Relaxed structures from a DFT study of interstitial Zn at the Sb core of the 90° Shockley partial in GaSb (F-43m)

They can include metastable forms and reference structures, such as a clean host or a free molecule. Learned potentials proposed many of the starting structures, and made any amorphous part.

The defect in the dipole's cell (Ga288Sb288Zn, charge -3, net moment 1 μB), relaxed in r2SCAN:
577
Lattice="21.2393 -21.3152 0.0118 23.7565 21.3152 -0.032 0 0 17.3492" pbc="T T T"
Sb 22.103 -18.214 0.03
Ga 24.577 -17.31 0.021
Sb 16.957 -14.656 0.01
Sb 24.476 -14.653 0.012
Ga 19.465 -13.766 0.015
Ga 26.941 -13.712 0.002
Sb 11.869 -11.119 0.006
Sb 19.438 -11.102 0.009
Ga 21.948 -10.213 0.005
Sb 21.989 -7.555 0.007
Ga 16.981 -6.662 0
Ga 24.498 -6.655 0.001
Ga 31.925 -6.688 0
Ga 9.307 -6.626 0.012
Sb 9.221 -3.959 0.018
Sb 17.106 -3.999 -0.004
Sb 24.624 -4 0.006
Ga 34.463 -3.309 0.041
Ga 4.165 -3.102 0.024
Ga 19.66 -3.123 0.002
Sb 20.007 -0.476 0.001
Sb 41.43 -0.474 0.027
Ga 22.526 0.439 -0.008
Sb 38.325 3.05 -0.006
Sb 22.836 3.089 -0.006
Sb 15.502 3.232 -0.005
Ga 17.982 4.045 -0.004
Ga 25.361 3.994 -0.014
Ga 40.821 3.996 -0.009
Sb 18.058 6.676 -0.013
Sb 25.488 6.655 -0.011
Ga 28.008 7.547 -0.016
Ga 20.543 7.552 -0.007
Sb 20.577 10.195 -0.007
Sb 28.057 10.21 -0.015
Ga 23.063 11.097 -0.013
Ga 30.574 11.099 -0.019
Sb 15.607 13.663 -0.019
Sb 23.038 13.749 -0.012
Sb 30.557 13.768 -0.019
Ga 25.525 14.653 -0.01
Sb 25.432 17.308 -0.008
Ga 20.435 18.175 -0.007
Sb 3.812 -0.444 0.12
Ga 8.606 0.435 0.077
Ga 1.279 0.451 0.081
Sb 34.97 -0.721 0.292
Ga 14.935 0.672 0.346
Ga 12.651 0.666 1.344
Sb 37.494 -0.667 1.826
Sb 13.231 -3.871 2.001
Sb 11.863 3.157 2.021
Sb 30.623 -11.078 2.139
Ga 13.173 -6.563 2.092
Ga 38.015 -3.249 2.107
Ga 15.859 -3.057 2.143
Sb 31.051 -0.457 2.117
Ga 26.238 0.453 2.149
Ga 36.837 3.82 2.121
Ga 29.16 3.976 2.127
Ga 7.022 4.063 2.123
Ga 14.274 4.15 2.128
Sb 36.849 6.543 2.141
Sb 29.267 6.649 2.144
Ga 31.813 7.51 2.131
Ga 9.408 7.609 2.094
Sb 16.857 10.179 2.15
Sb 31.854 10.203 2.14
Sb 18.345 -18.226 2.195
Ga 20.841 -17.318 2.203
Sb 20.726 -14.662 2.185
Sb 28.182 -14.612 2.152
Ga 15.619 -13.825 2.173
Ga 23.221 -13.764 2.178
Sb 15.635 -11.131 2.168
Sb 23.194 -11.107 2.172
Ga 10.616 -10.181 2.179
Ga 18.16 -10.231 2.181
Ga 25.686 -10.195 2.171
Ga 33.118 -10.248 2.156
Sb 18.209 -7.554 2.187
Sb 33.113 -7.622 2.165
Sb 10.636 -7.479 2.174
Sb 25.726 -7.545 2.169
Ga 35.615 -6.855 2.186
Ga 20.739 -6.672 2.178
Ga 28.223 -6.646 2.157
Sb 35.609 -4.248 2.203
Sb 5.471 -3.971 2.197
Sb 20.869 -4.009 2.188
Sb 28.334 -3.996 2.161
Ga 23.4 -3.105 2.174
Ga 30.838 -3.11 2.168
Ga 7.976 -3.022 2.232
Sb 23.696 -0.453 2.184
Sb 16.404 -0.44 2.24
Ga 18.897 0.429 2.2
Ga 33.546 0.395 2.212
Ga 42.541 0.449 2.224
Sb 34.195 3.001 2.163
Sb 4.589 3.101 2.176
Sb 19.136 3.085 2.164
Sb 26.597 3.102 2.151
Ga 21.632 3.987 2.168
Sb 21.755 6.643 2.162
Sb 14.341 6.761 2.155
Ga 24.255 7.55 2.159
Ga 16.842 7.551 2.155
Sb 24.304 10.209 2.158
Ga 19.334 11.075 2.158
Ga 26.809 11.109 2.155
Sb 19.306 13.716 2.157
Sb 26.796 13.77 2.157
Ga 21.778 14.621 2.155
Ga 29.302 14.68 2.158
Sb 21.683 17.269 2.158
Ga 24.143 18.185 2.158
Sb 23.807 20.843 2.189
Ga 5.112 0.461 2.267
Sb 7.699 -0.355 2.42
Sb 12.668 -0.384 3.871
Ga 12.083 -2.981 4.224
Ga 10.661 4.116 4.22
Sb 10.648 6.744 4.244
Sb 16.898 -14.725 4.341
Sb 24.475 -14.652 4.344
Ga 19.422 -13.814 4.35
Ga 26.954 -13.745 4.335
Sb 11.867 -11.13 4.346
Sb 19.419 -11.142 4.343
Sb 26.921 -11.093 4.333
Ga 14.377 -10.186 4.328
Ga 21.932 -10.238 4.34
Ga 29.405 -10.192 4.315
Sb 21.986 -7.575 4.339
Sb 14.406 -7.487 4.302
Sb 29.428 -7.549 4.326
Ga 24.492 -6.66 4.335
Ga 31.922 -6.688 4.33
Sb 39.247 -4.064 4.313
Sb 24.624 -4.005 4.336
Sb 31.995 -4.045 4.338
Ga 34.483 -3.195 4.346
Ga 27.135 -3.095 4.329
Sb 41.285 -0.533 4.326
Sb 27.419 -0.444 4.33
Zn 37.111 0.363 4.252
Ga 29.94 0.458 4.325
Sb 38.097 2.939 4.346
Sb 15.423 3.098 4.272
Sb 22.846 3.091 4.335
Sb 30.363 3.098 4.327
Sb 8.198 3.229 4.325
Ga 32.952 3.942 4.338
Ga 40.7 3.902 4.302
Ga 17.915 3.967 4.326
Ga 25.372 4 4.324
Sb 18.032 6.619 4.32
Sb 33.043 6.621 4.325
Sb 25.502 6.664 4.324
Ga 20.52 7.523 4.329
Ga 35.593 7.478 4.322
Ga 13.122 7.608 4.324
Ga 28.026 7.561 4.316
Sb 13.119 10.228 4.323
Sb 20.56 10.176 4.326
Sb 28.082 10.233 4.319
Ga 15.629 11.02 4.327
Ga 23.048 11.081 4.328
Ga 30.606 11.141 4.31
Sb 15.622 13.636 4.333
Sb 23.021 13.736 4.329
Sb 30.624 13.829 4.316
Ga 18.063 14.609 4.318
Ga 25.511 14.628 4.324
Sb 25.409 17.281 4.323
Ga 20.469 18.16 4.344
Sb 22.117 -18.22 4.363
Ga 24.59 -17.305 4.357
Ga 16.952 -6.627 4.353
Ga 9.392 -6.509 4.351
Sb 17.044 -3.952 4.365
Sb 9.422 -3.797 4.358
Ga 4.131 -3.121 4.354
Ga 19.618 -3.104 4.352
Sb 3.78 -0.461 4.361
Sb 19.959 -0.455 4.432
Sb 34.651 -0.548 4.376
Ga 1.268 0.443 4.359
Ga 15.151 0.424 4.391
Ga 22.499 0.44 4.377
Ga 8.806 0.667 4.691
Ga 11.082 0.658 5.696
Ga 39.545 0.989 5.848
Sb 11.812 3.151 6.368
Ga 9.417 7.586 6.432
Sb 18.285 -18.305 6.505
Ga 20.792 -17.349 6.511
Sb 20.711 -14.682 6.516
Sb 28.179 -14.608 6.517
Ga 15.61 -13.84 6.51
Ga 23.21 -13.778 6.512
Sb 15.632 -11.143 6.492
Sb 23.186 -11.117 6.509
Sb 30.626 -11.093 6.476
Ga 10.614 -10.183 6.514
Ga 18.157 -10.245 6.507
Ga 25.678 -10.202 6.498
Ga 33.112 -10.235 6.497
Sb 18.216 -7.572 6.502
Sb 33.109 -7.612 6.499
Sb 10.633 -7.483 6.518
Sb 25.719 -7.548 6.504
Ga 35.606 -6.825 6.494
Ga 20.743 -6.683 6.506
Ga 13.168 -6.567 6.49
Ga 28.216 -6.648 6.496
Sb 35.612 -4.216 6.498
Sb 5.445 -4.009 6.51
Sb 20.877 -4.022 6.503
Sb 28.323 -3.997 6.503
Sb 13.219 -3.873 6.48
Ga 38.054 -3.288 6.536
Ga 7.936 -3.054 6.506
Ga 23.408 -3.115 6.506
Ga 30.823 -3.111 6.503
Sb 23.733 -0.465 6.518
Sb 31.06 -0.461 6.53
Ga 42.606 0.348 6.465
Ga 26.242 0.464 6.506
Sb 34.173 2.993 6.516
Sb 4.587 3.111 6.514
Sb 19.11 3.077 6.504
Sb 26.585 3.112 6.503
Ga 36.807 3.827 6.516
Ga 14.296 4.013 6.459
Ga 21.622 3.973 6.5
Ga 29.132 4.005 6.501
Ga 7.03 4.072 6.52
Sb 36.835 6.543 6.509
Sb 21.75 6.634 6.497
Sb 14.321 6.662 6.475
Sb 29.257 6.67 6.496
Ga 16.818 7.506 6.487
Ga 24.254 7.535 6.495
Ga 31.793 7.551 6.492
Sb 16.853 10.14 6.49
Sb 24.301 10.195 6.494
Sb 31.844 10.229 6.489
Ga 19.325 11.068 6.491
Ga 26.806 11.089 6.491
Sb 19.3 13.717 6.491
Sb 26.784 13.749 6.49
Ga 21.777 14.62 6.504
Ga 29.287 14.647 6.483
Sb 21.693 17.27 6.519
Ga 24.166 18.171 6.505
Sb 23.906 20.829 6.537
Ga 15.81 -3.016 6.557
Sb 7.354 -0.436 6.608
Ga 18.661 0.436 6.594
Ga 33.582 0.352 6.572
Ga 4.878 0.451 6.563
Sb 37.534 -0.723 6.739
Sb 16.058 -0.354 6.743
Sb 11.077 -0.413 8.199
Ga 11.717 -3.009 8.55
Ga 29.404 -10.195 8.643
Sb 14.441 -7.536 8.636
Sb 34.913 -0.637 8.603
Ga 40.771 3.945 8.648
Ga 10.675 4.097 8.556
Sb 10.637 6.725 8.601
Ga 13.12 7.576 8.639
Sb 13.116 10.204 8.644
Sb 15.612 13.635 8.645
Sb 22.101 -18.222 8.684
Ga 24.574 -17.313 8.685
Sb 16.931 -14.696 8.677
Sb 24.474 -14.656 8.68
Ga 19.442 -13.786 8.682
Ga 26.94 -13.714 8.672
Sb 11.864 -11.116 8.691
Sb 19.426 -11.118 8.681
Sb 26.913 -11.074 8.669
Ga 14.389 -10.219 8.662
Ga 21.938 -10.223 8.678
Sb 21.983 -7.562 8.681
Sb 29.428 -7.554 8.659
Ga 16.979 -6.663 8.673
Ga 24.492 -6.659 8.677
Ga 31.921 -6.696 8.666
Ga 9.307 -6.626 8.688
Sb 31.984 -4.059 8.663
Sb 39.251 -4.122 8.721
Sb 9.221 -3.96 8.693
Sb 17.106 -4 8.67
Sb 24.617 -4.002 8.683
Ga 34.469 -3.233 8.655
Ga 4.172 -3.109 8.698
Ga 19.659 -3.124 8.678
Ga 27.129 -3.093 8.676
Sb 20.011 -0.476 8.681
Sb 41.341 -0.481 8.685
Sb 27.392 -0.44 8.697
Ga 22.532 0.438 8.681
Ga 29.905 0.464 8.7
Sb 38.258 2.987 8.655
Sb 8.259 3.111 8.657
Sb 22.838 3.089 8.675
Sb 30.36 3.102 8.679
Sb 15.504 3.233 8.67
Ga 17.985 4.045 8.671
Ga 25.363 3.994 8.681
Ga 32.947 3.961 8.67
Sb 33.038 6.637 8.668
Sb 18.06 6.676 8.666
Sb 25.49 6.654 8.672
Ga 28.012 7.543 8.676
Ga 35.587 7.498 8.672
Ga 20.544 7.555 8.663
Sb 20.575 10.201 8.661
Sb 28.057 10.207 8.669
Ga 15.621 11.015 8.651
Ga 23.065 11.092 8.665
Ga 30.575 11.095 8.671
Sb 23.039 13.743 8.668
Sb 30.558 13.765 8.663
Ga 18.072 14.561 8.68
Ga 25.53 14.639 8.666
Sb 25.442 17.292 8.671
Ga 20.433 18.18 8.681
Sb 3.833 -0.45 8.794
Ga 38.745 0.333 8.827
Ga 1.311 0.449 8.752
Ga 8.608 0.432 8.751
Ga 14.937 0.674 9.019
Ga 12.652 0.666 10.016
Sb 13.23 -3.87 10.675
Ga 33.645 0.386 10.7
Sb 11.863 3.157 10.696
Sb 18.36 -18.219 10.846
Sb 20.733 -14.656 10.848
Sb 28.18 -14.613 10.824
Ga 15.631 -13.827 10.848
Ga 23.226 -13.761 10.845
Sb 15.641 -11.132 10.839
Sb 23.198 -11.104 10.843
Sb 30.622 -11.081 10.81
Ga 33.117 -10.252 10.826
Ga 25.688 -10.194 10.843
Sb 33.113 -7.627 10.831
Sb 25.73 -7.543 10.843
Ga 35.615 -6.857 10.825
Ga 13.173 -6.562 10.765
Ga 28.228 -6.646 10.831
Sb 35.608 -4.256 10.807
Sb 28.339 -3.994 10.838
Ga 15.858 -3.057 10.817
Ga 30.844 -3.109 10.831
Sb 31.116 -0.46 10.845
Ga 42.568 0.451 10.819
Sb 34.244 3.004 10.805
Sb 4.585 3.101 10.846
Sb 19.134 3.085 10.841
Ga 36.898 3.809 10.823
Ga 21.63 3.987 10.845
Ga 7.019 4.062 10.795
Ga 14.273 4.15 10.803
Sb 36.865 6.534 10.827
Sb 21.754 6.643 10.833
Sb 14.34 6.761 10.831
Ga 24.254 7.549 10.839
Ga 9.406 7.607 10.765
Ga 16.841 7.553 10.834
Sb 16.856 10.18 10.832
Sb 24.305 10.207 10.836
Sb 31.853 10.207 10.843
Ga 19.338 11.062 10.837
Ga 26.808 11.109 10.837
Sb 19.314 13.699 10.845
Sb 26.798 13.77 10.838
Ga 21.78 14.623 10.833
Ga 29.303 14.68 10.837
Sb 21.688 17.273 10.837
Ga 24.15 18.183 10.83
Sb 23.827 20.843 10.84
Ga 20.849 -17.312 10.852
Ga 10.614 -10.174 10.862
Ga 18.163 -10.227 10.852
Sb 18.211 -7.551 10.86
Sb 10.634 -7.474 10.851
Ga 20.741 -6.67 10.853
Sb 5.474 -3.97 10.875
Sb 20.87 -4.008 10.864
Ga 38.013 -3.237 10.888
Ga 23.401 -3.103 10.856
Ga 7.978 -3.02 10.908
Sb 23.692 -0.451 10.884
Sb 16.402 -0.44 10.915
Ga 18.894 0.429 10.876
Ga 5.119 0.463 10.944
Ga 26.233 0.455 10.89
Sb 26.595 3.103 10.856
Ga 29.158 3.981 10.874
Sb 29.265 6.653 10.851
Ga 31.81 7.515 10.863
Sb 37.466 -0.652 11.041
Sb 7.703 -0.354 11.097
Sb 12.663 -0.382 12.544
Sb 34.9 -0.703 12.746
Ga 12.083 -2.98 12.899
Ga 38.92 0.398 12.949
Sb 15.419 3.098 12.948
Ga 10.659 4.119 12.894
Sb 10.646 6.748 12.918
Sb 22.114 -18.207 13.027
Ga 24.59 -17.301 13.026
Sb 16.961 -14.668 13.013
Sb 24.476 -14.648 13.016
Ga 19.468 -13.772 13.017
Ga 26.955 -13.744 13.008
Sb 11.873 -11.126 13.02
Sb 19.444 -11.11 13.015
Sb 26.922 -11.093 13.007
Ga 14.385 -10.18 12.998
Ga 21.952 -10.218 13.013
Ga 29.406 -10.197 12.988
Sb 21.999 -7.56 13.014
Sb 29.43 -7.557 12.999
Sb 14.409 -7.482 12.974
Ga 24.505 -6.651 13.011
Ga 31.922 -6.697 12.997
Ga 16.955 -6.624 13.026
Ga 9.392 -6.503 13.029
Sb 31.954 -4.061 13.017
Sb 39.251 -4.101 13.04
Sb 17.043 -3.95 13.039
Sb 24.638 -3.998 13.012
Sb 9.422 -3.792 13.035
Ga 34.458 -3.3 12.962
Ga 4.132 -3.113 13.029
Ga 19.618 -3.103 13.028
Ga 27.149 -3.088 13.014
Sb 3.777 -0.454 13.034
Sb 41.426 -0.471 12.995
Sb 27.498 -0.449 13.026
Ga 1.264 0.455 13.026
Sb 30.423 3.044 13.029
Sb 38.326 3.029 12.98
Sb 22.839 3.093 13.015
Sb 8.194 3.232 13
Ga 33.041 3.844 13.03
Ga 17.91 3.968 13.002
Ga 25.363 4.003 13.016
Ga 40.816 3.985 12.979
Sb 18.029 6.62 12.998
Sb 33.081 6.559 13.025
Sb 25.497 6.666 13.006
Ga 20.519 7.513 13.003
Ga 35.613 7.483 12.997
Ga 13.121 7.614 12.999
Ga 28.017 7.57 13.007
Sb 13.118 10.235 12.997
Sb 20.565 10.162 13
Sb 28.08 10.24 13.003
Ga 15.623 11.043 13.003
Ga 23.048 11.082 13.003
Ga 30.603 11.151 12.999
Sb 15.613 13.665 13.002
Sb 23.025 13.737 13.003
Sb 30.623 13.837 12.998
Ga 18.077 14.578 13.013
Ga 25.511 14.639 13.001
Sb 25.41 17.294 13.002
Ga 20.443 18.18 13.001
Sb 19.949 -0.454 13.111
Ga 15.146 0.424 13.065
Ga 22.485 0.443 13.064
Ga 30.076 0.376 13.139
Ga 8.803 0.67 13.37
Ga 11.079 0.66 14.373
Sb 11.809 3.153 15.043
Sb 37.861 -0.474 15.145
Ga 14.294 4.014 15.134
Ga 9.42 7.596 15.108
Sb 18.351 -18.218 15.195
Ga 20.843 -17.316 15.2
Sb 20.734 -14.655 15.193
Sb 28.18 -14.601 15.193
Ga 15.678 -13.777 15.178
Ga 23.228 -13.763 15.189
Sb 15.663 -11.099 15.164
Sb 23.197 -11.104 15.185
Sb 30.635 -11.081 15.151
Ga 10.616 -10.18 15.185
Ga 18.184 -10.216 15.181
Ga 25.688 -10.194 15.173
Ga 33.121 -10.212 15.172
Sb 18.229 -7.551 15.177
Sb 33.125 -7.585 15.175
Sb 10.634 -7.481 15.192
Sb 25.73 -7.543 15.179
Ga 35.623 -6.773 15.176
Ga 20.755 -6.67 15.18
Ga 13.169 -6.567 15.164
Ga 28.228 -6.645 15.17
Sb 35.609 -4.149 15.174
Sb 5.442 -3.999 15.186
Sb 20.885 -4.013 15.178
Sb 28.343 -4 15.177
Sb 13.218 -3.873 15.154
Ga 23.415 -3.108 15.179
Ga 38.02 -3.145 15.177
Ga 7.934 -3.048 15.183
Ga 15.809 -3.017 15.232
Ga 30.814 -3.028 15.174
Sb 23.744 -0.46 15.188
Sb 31.507 -0.494 15.181
Ga 35.3 0.38 15.185
Ga 4.867 0.456 15.241
Ga 26.261 0.453 15.169
Ga 42.58 0.451 15.188
Sb 34.482 2.972 15.174
Sb 4.582 3.118 15.19
Sb 19.104 3.075 15.179
Sb 26.604 3.105 15.173
Ga 37.006 3.922 15.157
Ga 21.613 3.973 15.177
Ga 29.162 3.993 15.165
Ga 7.028 4.077 15.195
Sb 21.745 6.633 15.174
Sb 36.928 6.607 15.161
Sb 14.319 6.664 15.151
Sb 29.265 6.661 15.167
Ga 16.813 7.516 15.163
Ga 24.246 7.54 15.171
Ga 31.807 7.528 15.159
Sb 16.847 10.153 15.165
Sb 24.298 10.199 15.169
Sb 31.853 10.214 15.161
Ga 19.332 11.042 15.167
Ga 26.8 11.101 15.167
Sb 19.318 13.682 15.166
Sb 26.781 13.76 15.167
Ga 21.779 14.631 15.171
Ga 29.284 14.659 15.159
Sb 21.689 17.286 15.174
Ga 24.154 18.2 15.175
Sb 23.872 20.866 15.194
Sb 7.346 -0.431 15.286
Ga 18.649 0.436 15.27
Sb 16.05 -0.355 15.419
Sb 11.076 -0.412 16.875
Ga 11.717 -3.009 17.225
Ga 30.019 0.381 17.184
Ga 10.675 4.101 17.232
Sb 26.916 -11.071 17.346
Ga 14.393 -10.215 17.336
Ga 29.407 -10.192 17.321
Sb 29.433 -7.552 17.336
Sb 14.442 -7.533 17.311
Sb 31.959 -4.053 17.333
Sb 39.251 -4.117 17.31
Ga 27.137 -3.09 17.338
Sb 27.457 -0.447 17.328
Ga 38.95 0.439 17.31
Sb 30.405 3.046 17.306
Sb 8.259 3.115 17.333
Ga 33.014 3.863 17.293
Sb 33.071 6.572 17.302
Sb 10.638 6.73 17.277
Ga 35.602 7.492 17.319
Ga 13.12 7.583 17.314
Sb 13.116 10.214 17.319
Ga 15.617 11.037 17.328
Ga 18.076 14.563 17.321
